{"compound": "rhombohedral In4Se3S", "space_group": "R3m", "system": "+1% [11-20] uniaxial strain", "method": "r²SCAN+D3(BJ)", "remark": "without LO-TO splitting", "maximum zone-center phonon frequency (no LO-TO splitting) [1/cm]": 265}